{"compound": "BiFe3O6", "space_group": "R3, rhombohedral", "method": "r2SCAN linear response", "magnon stiffness (linear response) [meV Å²]": 551}